Relaxed structures from a DFT study of these cases:
- a 2-atom Zn cluster on TiN(111), with a full layer of F in the places of the next N
- a single Zn adatom on TiN(111), with a full layer of F in the places of the next N
- a 3-atom Zn cluster on TiN(111), with a full layer of F in the places of the next N
- a 4-atom Zn cluster on TiN(111), with a full layer of F in the places of the next N
- a 5-atom Zn cluster on TiN(111), with a full layer of F in the places of the next N
- a 6-atom Zn cluster on TiN(111), with a full layer of F in the places of the next N

They can include metastable forms and reference structures, such as a clean host or a free molecule. Learned potentials proposed many of the starting structures, and made any amorphous part.

A slab (F12N36O12Ti48Zn), relaxed in r2SCAN+rVV10 with the first 48 atoms held:
109
Lattice="10.3475 0 0 -5.1737 8.9612 0 0 0 27.9" pbc="T T F"
O 1.725 0 2
O 6.898 0 2
O -0.862 1.494 2
O 4.311 1.494 2
O 1.725 2.987 2
O 6.898 2.987 2
O -0.862 4.481 2
O 4.311 4.481 2
O -3.449 5.974 2
O 1.725 5.974 2
O -0.862 7.468 2
O 4.311 7.468 2
Ti 3.449 0 2.95
Ti 8.623 0 2.95
Ti 0.862 1.494 2.95
Ti 6.036 1.494 2.95
Ti -1.725 2.987 2.95
Ti 3.449 2.987 2.95
Ti 0.862 4.481 2.95
Ti 6.036 4.481 2.95
Ti -1.725 5.974 2.95
Ti 3.449 5.974 2.95
Ti -4.312 7.468 2.95
Ti 0.862 7.468 2.95
N 0 0 4.17
N 5.174 0 4.17
N 2.587 1.494 4.17
N 7.761 1.494 4.17
N 0 2.987 4.17
N 5.174 2.987 4.17
N -2.587 4.481 4.17
N 2.587 4.481 4.17
N 0 5.974 4.17
N 5.174 5.974 4.17
N -2.587 7.468 4.17
N 2.587 7.468 4.17
Ti 1.725 0 5.389
Ti 6.898 0 5.389
Ti -0.862 1.494 5.389
Ti 4.311 1.494 5.389
Ti 1.725 2.987 5.389
Ti 6.898 2.987 5.389
Ti -0.862 4.481 5.389
Ti 4.311 4.481 5.389
Ti -3.449 5.974 5.389
Ti 1.725 5.974 5.389
Ti -0.862 7.468 5.389
Ti 4.311 7.468 5.389
N 8.622 0.002 6.623
N 0.862 1.494 6.63
N 6.038 1.493 6.624
N 3.448 2.989 6.624
N 8.621 2.985 6.623
N 0.865 4.48 6.623
N 6.036 4.48 6.63
N -1.726 5.976 6.623
N 3.448 5.972 6.623
N -4.309 7.468 6.623
N 0.862 7.468 6.63
N -1.726 8.959 6.623
Ti 5.17 0.007 7.875
Ti 2.595 1.494 7.874
Ti 7.76 1.493 7.873
Ti -0.004 2.994 7.875
Ti 5.169 2.98 7.875
Ti -2.579 4.481 7.875
Ti 2.586 4.48 7.873
Ti -0.004 5.967 7.874
Ti 5.17 5.981 7.874
Ti -2.587 7.467 7.873
Ti 2.595 7.468 7.875
Ti 5.169 8.954 7.875
N 6.902 0.007 9.094
N 4.311 1.493 9.052
N 9.476 1.494 9.091
N 1.728 2.994 9.093
N 6.903 2.98 9.093
N -0.863 4.481 9.051
N 4.303 4.481 9.091
N -3.445 5.981 9.093
N 1.729 5.967 9.092
N -0.871 7.468 9.091
N 4.311 7.467 9.051
N -3.445 8.954 9.092
Ti 3.466 0.03 10.173
Ti 0.86 1.492 10.168
Ti 6 1.495 10.173
Ti -1.706 3.018 10.172
Ti 3.467 2.957 10.172
Ti 0.826 4.482 10.173
Ti 6.034 4.481 10.168
Ti -1.705 5.944 10.173
Ti 3.468 6.004 10.173
Ti 0.86 7.465 10.167
Ti 5.999 7.469 10.173
Ti 3.47 8.931 10.172
F 0.006 0.01 11.437
F 2.576 1.494 11.434
F 7.765 1.493 11.381
F 0.006 2.978 11.435
F 5.177 3.001 11.436
F 2.586 4.481 11.381
F 7.749 4.48 11.434
F 0.006 5.984 11.437
F 5.179 5.965 11.435
F -2.587 7.468 11.381
F 2.576 7.468 11.434
F 0.003 8.947 11.435
Zn 6.138 1.499 14.343

A slab (F12N36O12Ti48Zn), relaxed in r2SCAN+rVV10 with the first 48 atoms held:
109
Lattice="10.3475 0 0 -5.1737 8.9612 0 0 0 27.9" pbc="T T F"
O 1.725 0 2
O 6.898 0 2
O -0.862 1.494 2
O 4.311 1.494 2
O 1.725 2.987 2
O 6.898 2.987 2
O -0.862 4.481 2
O 4.311 4.481 2
O -3.449 5.974 2
O 1.725 5.974 2
O -0.862 7.468 2
O 4.311 7.468 2
Ti 3.449 0 2.95
Ti 8.623 0 2.95
Ti 0.862 1.494 2.95
Ti 6.036 1.494 2.95
Ti -1.725 2.987 2.95
Ti 3.449 2.987 2.95
Ti 0.862 4.481 2.95
Ti 6.036 4.481 2.95
Ti -1.725 5.974 2.95
Ti 3.449 5.974 2.95
Ti -4.312 7.468 2.95
Ti 0.862 7.468 2.95
N 0 0 4.17
N 5.174 0 4.17
N 2.587 1.494 4.17
N 7.761 1.494 4.17
N 0 2.987 4.17
N 5.174 2.987 4.17
N -2.587 4.481 4.17
N 2.587 4.481 4.17
N 0 5.974 4.17
N 5.174 5.974 4.17
N -2.587 7.468 4.17
N 2.587 7.468 4.17
Ti 1.725 0 5.389
Ti 6.898 0 5.389
Ti -0.862 1.494 5.389
Ti 4.311 1.494 5.389
Ti 1.725 2.987 5.389
Ti 6.898 2.987 5.389
Ti -0.862 4.481 5.389
Ti 4.311 4.481 5.389
Ti -3.449 5.974 5.389
Ti 1.725 5.974 5.389
Ti -0.862 7.468 5.389
Ti 4.311 7.468 5.389
N 3.448 0.002 6.624
N 0.865 1.494 6.625
N 6.036 1.494 6.629
N -1.726 2.989 6.624
N 3.448 2.985 6.624
N 0.863 4.481 6.629
N 6.038 4.481 6.625
N -1.726 5.972 6.624
N 3.448 5.976 6.624
N -4.311 7.468 6.629
N 0.864 7.468 6.625
N 3.448 8.959 6.624
Ti 10.342 0.007 7.874
Ti 2.588 1.494 7.873
Ti 7.77 1.493 7.874
Ti -0.005 2.98 7.874
Ti 5.168 2.994 7.875
Ti -2.586 4.481 7.873
Ti 2.596 4.48 7.874
Ti -0.005 5.981 7.875
Ti 5.169 5.967 7.875
Ti -2.578 7.467 7.875
Ti 2.588 7.468 7.873
Ti -0.005 8.955 7.874
N -0.862 1.492 9.047
N 4.31 4.481 9.048
N -0.863 7.468 9.048
N 1.729 0.007 9.095
N 4.303 1.494 9.092
N 1.729 2.98 9.095
N 6.903 2.993 9.094
N -0.871 4.481 9.092
N -3.445 5.967 9.095
N 1.728 5.981 9.095
N 4.302 7.468 9.092
N 1.729 8.954 9.095
Ti 8.644 0.032 10.174
Ti 0.823 1.494 10.173
Ti 6.033 1.493 10.17
Ti -1.702 2.954 10.171
Ti 3.47 3.019 10.174
Ti 0.859 4.48 10.17
Ti 5.996 4.48 10.172
Ti 3.469 5.943 10.172
Ti -1.703 6.006 10.173
Ti 0.823 7.469 10.173
Ti 6.032 7.468 10.169
Ti -1.703 8.931 10.173
F 5.18 0.01 11.44
F 2.587 1.494 11.377
F 7.749 1.495 11.435
F 0.006 2.997 11.441
F 5.18 2.978 11.439
F -2.585 4.476 11.373
F 2.575 4.481 11.434
F 0.007 5.965 11.439
F 5.177 5.984 11.44
F -2.598 7.471 11.434
F 2.586 7.468 11.377
F -5.167 8.951 11.44
Zn 7.053 5.635 14.353

A slab (F12N36O12Ti48Zn), relaxed in RPBE with the first 48 atoms held:
109
Lattice="10.3475 0 0 -5.1737 8.9612 0 0 0 27.9" pbc="T T F"
O 1.725 0 2
O 6.898 0 2
O -0.862 1.494 2
O 4.311 1.494 2
O 1.725 2.987 2
O 6.898 2.987 2
O -0.862 4.481 2
O 4.311 4.481 2
O -3.449 5.974 2
O 1.725 5.974 2
O -0.862 7.468 2
O 4.311 7.468 2
Ti 3.449 0 2.95
Ti 8.623 0 2.95
Ti 0.862 1.494 2.95
Ti 6.036 1.494 2.95
Ti -1.725 2.987 2.95
Ti 3.449 2.987 2.95
Ti 0.862 4.481 2.95
Ti 6.036 4.481 2.95
Ti -1.725 5.974 2.95
Ti 3.449 5.974 2.95
Ti -4.312 7.468 2.95
Ti 0.862 7.468 2.95
N 0 0 4.17
N 5.174 0 4.17
N 2.587 1.494 4.17
N 7.761 1.494 4.17
N 0 2.987 4.17
N 5.174 2.987 4.17
N -2.587 4.481 4.17
N 2.587 4.481 4.17
N 0 5.974 4.17
N 5.174 5.974 4.17
N -2.587 7.468 4.17
N 2.587 7.468 4.17
Ti 1.725 0 5.389
Ti 6.898 0 5.389
Ti -0.862 1.494 5.389
Ti 4.311 1.494 5.389
Ti 1.725 2.987 5.389
Ti 6.898 2.987 5.389
Ti -0.862 4.481 5.389
Ti 4.311 4.481 5.389
Ti -3.449 5.974 5.389
Ti 1.725 5.974 5.389
Ti -0.862 7.468 5.389
Ti 4.311 7.468 5.389
N 8.622 0.002 6.658
N 0.863 1.494 6.665
N 6.038 1.494 6.657
N 3.448 2.989 6.658
N 8.622 2.985 6.657
N 0.865 4.481 6.658
N 6.036 4.481 6.665
N -1.726 5.976 6.658
N 3.448 5.973 6.657
N -4.309 7.468 6.658
N 0.862 7.468 6.665
N -1.726 8.959 6.657
Ti 5.169 0.007 7.922
Ti 2.596 1.493 7.923
Ti 7.762 1.494 7.925
Ti -0.005 2.994 7.923
Ti 5.169 2.981 7.923
Ti -2.578 4.48 7.923
Ti 2.588 4.482 7.926
Ti -0.005 5.967 7.923
Ti 5.169 5.981 7.923
Ti -2.586 7.468 7.926
Ti 2.595 7.467 7.923
Ti 5.17 8.955 7.923
N 4.313 1.494 9.124
N -0.863 4.48 9.124
N 4.311 7.469 9.124
N 6.902 0.007 9.17
N 9.478 1.494 9.173
N 1.729 2.994 9.171
N 6.902 2.981 9.171
N 4.304 4.481 9.173
N -3.446 5.98 9.171
N 1.728 5.969 9.172
N -0.869 7.468 9.173
N -3.445 8.955 9.172
Ti 3.469 0.034 10.273
Ti 0.863 1.494 10.269
Ti 5.999 1.494 10.271
Ti -1.707 3.02 10.273
Ti 3.469 2.954 10.273
Ti 0.824 4.481 10.271
Ti 6.036 4.48 10.27
Ti -1.706 5.94 10.272
Ti 3.468 6.009 10.273
Ti 0.863 7.469 10.27
Ti 5.998 7.468 10.271
Ti 3.467 8.928 10.273
F 7.761 1.493 11.531
F 2.587 4.48 11.53
F -2.586 7.468 11.53
F 0.005 0.009 11.59
F 2.577 1.494 11.591
F 0.005 2.979 11.589
F 5.179 2.995 11.59
F 7.751 4.481 11.591
F 0.005 5.984 11.59
F 5.179 5.965 11.59
F 2.577 7.468 11.592
F 0.005 8.953 11.59
Zn 5.949 1.566 15.521

A slab (F12N36O12Ti48Zn), relaxed in PBEsol with the first 48 atoms held:
109
Lattice="10.3475 0 0 -5.1737 8.9612 0 0 0 27.9" pbc="T T F"
O 1.725 0 2
O 6.898 0 2
O -0.862 1.494 2
O 4.311 1.494 2
O 1.725 2.987 2
O 6.898 2.987 2
O -0.862 4.481 2
O 4.311 4.481 2
O -3.449 5.974 2
O 1.725 5.974 2
O -0.862 7.468 2
O 4.311 7.468 2
Ti 3.449 0 2.95
Ti 8.623 0 2.95
Ti 0.862 1.494 2.95
Ti 6.036 1.494 2.95
Ti -1.725 2.987 2.95
Ti 3.449 2.987 2.95
Ti 0.862 4.481 2.95
Ti 6.036 4.481 2.95
Ti -1.725 5.974 2.95
Ti 3.449 5.974 2.95
Ti -4.312 7.468 2.95
Ti 0.862 7.468 2.95
N 0 0 4.17
N 5.174 0 4.17
N 2.587 1.494 4.17
N 7.761 1.494 4.17
N 0 2.987 4.17
N 5.174 2.987 4.17
N -2.587 4.481 4.17
N 2.587 4.481 4.17
N 0 5.974 4.17
N 5.174 5.974 4.17
N -2.587 7.468 4.17
N 2.587 7.468 4.17
Ti 1.725 0 5.389
Ti 6.898 0 5.389
Ti -0.862 1.494 5.389
Ti 4.311 1.494 5.389
Ti 1.725 2.987 5.389
Ti 6.898 2.987 5.389
Ti -0.862 4.481 5.389
Ti 4.311 4.481 5.389
Ti -3.449 5.974 5.389
Ti 1.725 5.974 5.389
Ti -0.862 7.468 5.389
Ti 4.311 7.468 5.389
N 3.449 0 6.614
N 8.623 -0.001 6.613
N 0.862 1.494 6.611
N 6.035 1.494 6.612
N -1.725 2.987 6.614
N 3.45 2.987 6.613
N 0.862 4.481 6.612
N 6.036 4.481 6.611
N -1.724 5.974 6.613
N 3.449 5.974 6.614
N -4.312 7.468 6.612
N 0.863 7.467 6.611
Ti 0 0.001 7.849
Ti 5.175 0 7.849
Ti 0 2.987 7.849
Ti 5.175 2.989 7.848
Ti 0.001 5.976 7.849
Ti 5.175 5.973 7.85
Ti 2.585 1.494 7.851
Ti 7.76 1.493 7.852
Ti -2.588 4.482 7.851
Ti 2.586 4.479 7.853
Ti -2.588 7.467 7.853
Ti 2.586 7.468 7.85
N 1.724 0 9.048
N 6.898 0 9.048
N -0.864 1.494 9.048
N 1.724 2.987 9.049
N 6.898 2.986 9.047
N 4.311 4.481 9.049
N -3.449 5.975 9.048
N 1.725 5.973 9.047
N -0.862 7.468 9.048
N 4.312 1.494 9.057
N -0.862 4.482 9.058
N 4.312 7.468 9.058
Ti 8.62 0.004 10.124
Ti 0.862 1.494 10.12
Ti 6.041 1.493 10.126
Ti 3.445 2.991 10.124
Ti 8.62 2.984 10.125
Ti 0.868 4.48 10.125
Ti 6.038 4.481 10.12
Ti -1.727 5.978 10.125
Ti 3.446 5.97 10.126
Ti -4.306 7.468 10.126
Ti 0.864 7.467 10.12
Ti -1.728 8.957 10.124
F 0.001 0.004 11.377
F 2.583 1.494 11.376
F 7.763 1.493 11.379
F 0.002 2.983 11.377
F 5.174 2.993 11.374
F 2.587 4.479 11.383
F 7.757 4.481 11.377
F 0.003 5.979 11.377
F 5.176 5.97 11.377
F -2.587 7.467 11.383
F 2.583 7.469 11.378
F 0 8.954 11.374
Zn 5.861 1.492 14.508

A slab (F12N36O12Ti48Zn2), relaxed in r2SCAN+rVV10 with the first 48 atoms held:
110
Lattice="10.3475 0 0 -5.1737 8.9612 0 0 0 27.9" pbc="T T F"
O 1.725 0 2
O 6.898 0 2
O -0.862 1.494 2
O 4.311 1.494 2
O 1.725 2.987 2
O 6.898 2.987 2
O -0.862 4.481 2
O 4.311 4.481 2
O -3.449 5.974 2
O 1.725 5.974 2
O -0.862 7.468 2
O 4.311 7.468 2
Ti 3.449 0 2.95
Ti 8.623 0 2.95
Ti 0.862 1.494 2.95
Ti 6.036 1.494 2.95
Ti -1.725 2.987 2.95
Ti 3.449 2.987 2.95
Ti 0.862 4.481 2.95
Ti 6.036 4.481 2.95
Ti -1.725 5.974 2.95
Ti 3.449 5.974 2.95
Ti -4.312 7.468 2.95
Ti 0.862 7.468 2.95
N 0 0 4.17
N 5.174 0 4.17
N 2.587 1.494 4.17
N 7.761 1.494 4.17
N 0 2.987 4.17
N 5.174 2.987 4.17
N -2.587 4.481 4.17
N 2.587 4.481 4.17
N 0 5.974 4.17
N 5.174 5.974 4.17
N -2.587 7.468 4.17
N 2.587 7.468 4.17
Ti 1.725 0 5.389
Ti 6.898 0 5.389
Ti -0.862 1.494 5.389
Ti 4.311 1.494 5.389
Ti 1.725 2.987 5.389
Ti 6.898 2.987 5.389
Ti -0.862 4.481 5.389
Ti 4.311 4.481 5.389
Ti -3.449 5.974 5.389
Ti 1.725 5.974 5.389
Ti -0.862 7.468 5.389
Ti 4.311 7.468 5.389
N 3.449 0.002 6.623
N 8.622 -0.001 6.623
N 0.865 1.494 6.623
N 6.036 1.494 6.629
N -1.725 2.99 6.623
N 3.449 2.986 6.623
N 0.863 4.481 6.629
N 6.038 4.481 6.624
N -1.725 5.973 6.622
N 3.448 5.976 6.623
N -4.311 7.469 6.629
N 0.865 7.468 6.623
Ti -0.004 0.007 7.874
Ti 2.588 1.495 7.871
Ti 7.769 1.494 7.872
Ti -0.003 2.981 7.873
Ti 5.17 2.994 7.874
Ti -2.586 4.482 7.872
Ti 2.595 4.481 7.874
Ti -0.004 5.981 7.872
Ti 5.17 5.968 7.873
Ti -2.579 7.468 7.873
Ti 2.588 7.47 7.871
Ti -0.004 8.955 7.874
N 1.728 0.006 9.093
N -0.862 1.493 9.057
N 4.305 1.495 9.089
N 1.729 2.983 9.09
N 6.902 2.993 9.093
N -0.869 4.481 9.088
N 4.311 4.481 9.057
N -3.444 5.969 9.09
N 1.728 5.981 9.092
N -0.862 7.469 9.056
N 4.305 7.469 9.09
N 1.728 8.956 9.089
Ti 8.636 0.026 10.171
Ti 0.833 1.498 10.172
Ti 6.036 1.492 10.169
Ti -1.706 2.961 10.171
Ti 3.463 3.012 10.171
Ti 0.861 4.48 10.169
Ti 6.005 4.484 10.171
Ti -1.706 6 10.168
Ti 3.466 5.951 10.171
Ti 0.833 7.47 10.172
Ti 6.034 7.466 10.168
Ti -1.706 8.939 10.172
F 5.179 0.009 11.435
F 2.588 1.494 11.387
F 7.752 1.496 11.431
F 0.005 2.997 11.435
F 5.177 2.979 11.43
F -2.58 4.485 11.384
F 2.578 4.484 11.431
F 0.005 5.968 11.432
F 5.177 5.984 11.439
F -2.591 7.466 11.432
F 2.587 7.468 11.387
F -5.171 8.956 11.428
Zn 6.509 4.675 14.308
Zn -4.129 7.6 14.326

A slab (F12N36O12Ti48Zn2), relaxed in r2SCAN+rVV10 with the first 48 atoms held:
110
Lattice="10.3475 0 0 -5.1737 8.9612 0 0 0 27.9" pbc="T T F"
O 1.725 0 2
O 6.898 0 2
O -0.862 1.494 2
O 4.311 1.494 2
O 1.725 2.987 2
O 6.898 2.987 2
O -0.862 4.481 2
O 4.311 4.481 2
O -3.449 5.974 2
O 1.725 5.974 2
O -0.862 7.468 2
O 4.311 7.468 2
Ti 3.449 0 2.95
Ti 8.623 0 2.95
Ti 0.862 1.494 2.95
Ti 6.036 1.494 2.95
Ti -1.725 2.987 2.95
Ti 3.449 2.987 2.95
Ti 0.862 4.481 2.95
Ti 6.036 4.481 2.95
Ti -1.725 5.974 2.95
Ti 3.449 5.974 2.95
Ti -4.312 7.468 2.95
Ti 0.862 7.468 2.95
N 0 0 4.17
N 5.174 0 4.17
N 2.587 1.494 4.17
N 7.761 1.494 4.17
N 0 2.987 4.17
N 5.174 2.987 4.17
N -2.587 4.481 4.17
N 2.587 4.481 4.17
N 0 5.974 4.17
N 5.174 5.974 4.17
N -2.587 7.468 4.17
N 2.587 7.468 4.17
Ti 1.725 0 5.389
Ti 6.898 0 5.389
Ti -0.862 1.494 5.389
Ti 4.311 1.494 5.389
Ti 1.725 2.987 5.389
Ti 6.898 2.987 5.389
Ti -0.862 4.481 5.389
Ti 4.311 4.481 5.389
Ti -3.449 5.974 5.389
Ti 1.725 5.974 5.389
Ti -0.862 7.468 5.389
Ti 4.311 7.468 5.389
N 3.449 0 6.624
N 8.623 0 6.624
N 0.863 1.494 6.624
N 6.036 1.494 6.624
N -1.724 2.987 6.624
N 3.449 2.987 6.625
N 0.862 4.481 6.624
N 6.036 4.481 6.624
N -1.725 5.974 6.624
N 3.449 5.974 6.624
N -4.312 7.468 6.624
N 0.862 7.468 6.624
Ti 0 0 7.874
Ti 5.173 0 7.875
Ti 2.587 1.494 7.875
Ti 7.761 1.494 7.873
Ti 0 2.987 7.874
Ti 5.174 2.987 7.873
Ti -2.587 4.48 7.873
Ti 2.587 4.481 7.875
Ti 0 5.974 7.875
Ti 5.174 5.974 7.874
Ti -2.587 7.468 7.874
Ti 2.587 7.468 7.874
N 1.724 0 9.081
N 6.899 0.001 9.081
N -0.862 1.494 9.081
N 4.312 1.494 9.082
N 1.725 2.987 9.082
N 6.899 2.988 9.08
N -0.862 4.48 9.081
N 4.311 4.481 9.082
N -3.45 5.974 9.081
N 1.725 5.974 9.081
N -0.863 7.468 9.082
N 4.311 7.468 9.081
Ti 3.448 0.002 10.169
Ti 8.623 0.001 10.168
Ti 0.863 1.493 10.17
Ti 6.037 1.496 10.168
Ti -1.725 2.987 10.169
Ti 3.45 2.986 10.17
Ti 0.863 4.48 10.169
Ti 6.036 4.48 10.17
Ti -1.727 5.973 10.166
Ti 3.449 5.974 10.17
Ti -4.313 7.469 10.169
Ti 0.864 7.467 10.166
F -0.001 0 11.421
F 5.18 0.001 11.42
F 2.587 1.494 11.421
F 7.761 1.494 11.421
F 0 2.988 11.421
F 5.174 2.987 11.421
F -2.587 4.481 11.421
F 2.587 4.479 11.42
F -0.006 5.974 11.422
F 5.174 5.974 11.42
F -2.59 7.463 11.419
F 2.589 7.472 11.421
Zn 1.37 6.404 14.328
Zn -1.101 8.09 14.313

A slab (F12N36O12Ti48Zn2), relaxed in RPBE with the first 48 atoms held:
110
Lattice="10.3475 0 0 -5.1737 8.9612 0 0 0 27.9" pbc="T T F"
O 1.725 0 2
O 6.898 0 2
O -0.862 1.494 2
O 4.311 1.494 2
O 1.725 2.987 2
O 6.898 2.987 2
O -0.862 4.481 2
O 4.311 4.481 2
O -3.449 5.974 2
O 1.725 5.974 2
O -0.862 7.468 2
O 4.311 7.468 2
Ti 3.449 0 2.95
Ti 8.623 0 2.95
Ti 0.862 1.494 2.95
Ti 6.036 1.494 2.95
Ti -1.725 2.987 2.95
Ti 3.449 2.987 2.95
Ti 0.862 4.481 2.95
Ti 6.036 4.481 2.95
Ti -1.725 5.974 2.95
Ti 3.449 5.974 2.95
Ti -4.312 7.468 2.95
Ti 0.862 7.468 2.95
N 0 0 4.17
N 5.174 0 4.17
N 2.587 1.494 4.17
N 7.761 1.494 4.17
N 0 2.987 4.17
N 5.174 2.987 4.17
N -2.587 4.481 4.17
N 2.587 4.481 4.17
N 0 5.974 4.17
N 5.174 5.974 4.17
N -2.587 7.468 4.17
N 2.587 7.468 4.17
Ti 1.725 0 5.389
Ti 6.898 0 5.389
Ti -0.862 1.494 5.389
Ti 4.311 1.494 5.389
Ti 1.725 2.987 5.389
Ti 6.898 2.987 5.389
Ti -0.862 4.481 5.389
Ti 4.311 4.481 5.389
Ti -3.449 5.974 5.389
Ti 1.725 5.974 5.389
Ti -0.862 7.468 5.389
Ti 4.311 7.468 5.389
N 3.448 0.002 6.658
N 0.864 1.494 6.658
N 6.036 1.494 6.664
N -1.726 2.989 6.658
N 3.448 2.986 6.658
N 0.863 4.481 6.664
N 6.038 4.481 6.658
N -1.726 5.973 6.658
N 3.448 5.976 6.658
N -4.311 7.468 6.663
N 0.864 7.468 6.658
N 3.448 8.96 6.658
Ti -0.004 0.006 7.924
Ti 2.587 1.494 7.925
Ti 7.768 1.493 7.923
Ti -0.003 2.981 7.924
Ti 5.17 2.993 7.924
Ti -2.586 4.481 7.925
Ti 2.594 4.48 7.925
Ti -0.004 5.98 7.923
Ti 5.17 5.968 7.922
Ti -2.58 7.467 7.924
Ti 2.588 7.469 7.925
Ti -0.003 8.955 7.924
N -0.862 1.493 9.131
N 4.312 4.48 9.131
N -0.863 7.467 9.131
N 1.727 0.004 9.171
N 4.306 1.494 9.168
N 1.728 2.982 9.169
N 6.901 2.993 9.171
N -0.869 4.481 9.168
N -3.446 5.969 9.168
N 1.729 5.979 9.171
N 4.306 7.468 9.168
N 1.728 8.956 9.168
Ti 8.638 0.027 10.271
Ti 0.832 1.496 10.271
Ti 6.036 1.492 10.27
Ti -1.707 2.959 10.271
Ti 3.465 3.013 10.271
Ti 0.861 4.479 10.269
Ti 6.004 4.483 10.271
Ti 3.468 5.948 10.271
Ti -1.708 6 10.271
Ti 0.83 7.469 10.27
Ti 6.035 7.465 10.269
Ti -1.707 8.936 10.271
F 2.588 1.494 11.538
F -2.586 4.479 11.536
F 2.584 7.467 11.534
F 5.178 0.007 11.589
F 7.754 1.492 11.586
F 0.004 2.995 11.588
F 5.179 2.982 11.586
F 2.579 4.482 11.584
F 0.006 5.968 11.584
F 5.178 5.981 11.592
F -2.594 7.468 11.585
F -5.169 8.953 11.585
Zn 6.403 4.745 15.576
Zn -4.045 8.068 15.746

A slab (F12N36O12Ti48Zn2), relaxed in PBEsol with the first 48 atoms held:
110
Lattice="10.3475 0 0 -5.1737 8.9612 0 0 0 27.9" pbc="T T F"
O 1.725 0 2
O 6.898 0 2
O -0.862 1.494 2
O 4.311 1.494 2
O 1.725 2.987 2
O 6.898 2.987 2
O -0.862 4.481 2
O 4.311 4.481 2
O -3.449 5.974 2
O 1.725 5.974 2
O -0.862 7.468 2
O 4.311 7.468 2
Ti 3.449 0 2.95
Ti 8.623 0 2.95
Ti 0.862 1.494 2.95
Ti 6.036 1.494 2.95
Ti -1.725 2.987 2.95
Ti 3.449 2.987 2.95
Ti 0.862 4.481 2.95
Ti 6.036 4.481 2.95
Ti -1.725 5.974 2.95
Ti 3.449 5.974 2.95
Ti -4.312 7.468 2.95
Ti 0.862 7.468 2.95
N 0 0 4.17
N 5.174 0 4.17
N 2.587 1.494 4.17
N 7.761 1.494 4.17
N 0 2.987 4.17
N 5.174 2.987 4.17
N -2.587 4.481 4.17
N 2.587 4.481 4.17
N 0 5.974 4.17
N 5.174 5.974 4.17
N -2.587 7.468 4.17
N 2.587 7.468 4.17
Ti 1.725 0 5.389
Ti 6.898 0 5.389
Ti -0.862 1.494 5.389
Ti 4.311 1.494 5.389
Ti 1.725 2.987 5.389
Ti 6.898 2.987 5.389
Ti -0.862 4.481 5.389
Ti 4.311 4.481 5.389
Ti -3.449 5.974 5.389
Ti 1.725 5.974 5.389
Ti -0.862 7.468 5.389
Ti 4.311 7.468 5.389
N 3.448 0.001 6.612
N 0.864 1.494 6.612
N 6.036 1.494 6.616
N -1.726 2.989 6.612
N 3.449 2.986 6.612
N 0.863 4.481 6.616
N 6.038 4.481 6.612
N -1.726 5.973 6.611
N 3.449 5.976 6.612
N -4.311 7.468 6.616
N 0.864 7.468 6.612
N 3.449 8.96 6.611
Ti 2.587 1.494 7.849
Ti 7.767 1.494 7.849
Ti -0.003 2.982 7.85
Ti -0.003 5.98 7.849
Ti 5.171 5.969 7.85
Ti 2.588 7.469 7.849
Ti -0.004 0.006 7.851
Ti 5.17 2.993 7.85
Ti -2.587 4.481 7.85
Ti 2.594 4.48 7.85
Ti -2.58 7.467 7.85
Ti -0.003 8.956 7.85
N -0.862 1.494 9.033
N 4.311 4.48 9.033
N -0.862 7.468 9.032
N 1.727 0.004 9.059
N 4.307 1.494 9.057
N 1.728 2.983 9.056
N 6.901 2.992 9.059
N -0.867 4.481 9.056
N -3.446 5.97 9.058
N 1.727 5.979 9.057
N 4.307 7.468 9.057
N 1.727 8.958 9.056
Ti 8.633 0.02 10.127
Ti 0.84 1.496 10.127
Ti 6.036 1.492 10.125
Ti -1.711 2.967 10.128
Ti 3.46 3.005 10.127
Ti 0.862 4.48 10.123
Ti 6.013 4.482 10.128
Ti -1.711 5.993 10.126
Ti 3.462 5.956 10.126
Ti 0.84 7.469 10.126
Ti 6.035 7.466 10.125
Ti -1.712 8.943 10.127
F 5.177 0.004 11.388
F 2.587 1.493 11.355
F 7.755 1.494 11.387
F 0.004 2.993 11.387
F 5.175 2.982 11.387
F -2.584 4.483 11.356
F 2.581 4.482 11.386
F 0.005 5.97 11.385
F 5.175 5.979 11.392
F -2.589 7.466 11.389
F 2.586 7.467 11.355
F -5.173 8.958 11.386
Zn 6.117 4.568 14.481
Zn -4.182 7.489 14.504
